DFT results

- Hf12Co3Pt [Fm-3]: MACE-MPA-0 (machine-learned potential) (remark: doubtful: the cell and its end members may not have kept one structure) ΔE_mix vs. Pm-3n Hf3Pt and Pm-3n Hf3Co -8.261 meV per atom